- (-112)-oriented Al1 Ga1 Gd1 Lu1 O6 surface (P-1, No. 2), against: GaN: band alignment (HSE06, as a correction to r2SCAN) (remark: about 0.3 eV more on a face of like energy) barrier for electrons from GaN by HSE06 1.92 eV
- (100)-oriented Al1 Ga1 Nd1 O6 Tb1 surface (P2$_{1}$, No. 4), against: GaN: band alignment (HSE06, as a correction to r2SCAN) (remark: a learned potential puts a cut that couldn't be used 0.15 J/m² lower; 4f levels left out) barrier for electrons from GaN by HSE06 2.75 eV, barrier for holes from GaN by HSE06 0.88 eV, limiting barrier from GaN by HSE06 at the most stable face 0.88 eV